one adsorbed Ni atom on a (111)-oriented Al substrate compressed by 3% along both in-plane directions by r2SCAN+rVV10 -> distance to the nearest Al atom (at the easiest hop's saddle) 2.23 Å, height above the clean surface's outermost atom (at the easiest hop's saddle) 1.50 Å, Bader charge (at the easiest hop's saddle) -1.75 e, magnitude of its Hirshfeld spin moment (at the easiest hop's saddle) 0.00 μB